Q: What does HSE06 give for YSi2NbO8 (I-4m2)?
A: The calculated bandgap is 4.24 eV.

Q: What does ωB97X give for InFeB2O6 (R-3) ([11-20] axis strained uniaxially by +2%) (remark: not the ground state)?
A: The calculated bandgap is 8.43 eV.

Q: What does mBEEF give for Zr2Ir3In2 (R-3m)?
A: The ΔHf is -0.69 eV/atom.

Task: estimate the r2SCAN+rVV10 result for FeRh2In (P4/mmm) (-4.5% uniaxial strain along [100]).
Answer: atomic volume 14.6 A^3/atom